Formula  System  Method  Remark  Stable charge with the Fermi level at the VBM of amorphous Al2O3 [e]  Stable charge with the Fermi level at the CBM of amorphous Al2O3 [e]
a-Al2O3/a-SiO2 interface with a nearby oxygen vacancy  3.2 Å into the amorphous Al2O3 from interface 2, at a site bonded to 3 Al  HSE06  one site in one model; shallow levels aren't counted; a lower structure may be missing  2  0.00